Formula	Case	Method	Remark	Reaction barrier measured from the adsorbed initial state [eV]
α-cristobalite SiO2(101) with 4.9 single silanols per nm²	etch step (*O)3Si(SH) + HF(g) + H2O(g) → (*O)3SiF + H2O(g) + H2S(g) (HF replacing SH, with H2O as the proton's relay), 1.63 nm² cell	HSE06-D3(BJ)//r2SCAN+rVV10 with a CCSD(T) cluster correction	r2SCAN+rVV10 missed its lab check on barriers	1.51